[PBE+D3] SnMg₂SiP₄ (I4̄): E_f = -0.4 eV atom⁻¹
[MACE-MPA-0+D3(BJ) (machine-learned potential)] BiSbTe₃ (R3m): E_f = -0.2 eV atom⁻¹
[SCAN] Al₂Mo₃Ta₃C₄ (P3m1) (remark: doubtful: it includes the strain energy of another functional's geometry): E_f = -0.4 eV atom⁻¹
[SevenNet-0 (machine-learned potential)] GaZnNi₂ (P4/mmm) (remark: doubtful: it relaxed to a cell whose proportions differ from the given one's by over 8%): E_f = -0.3 eV atom⁻¹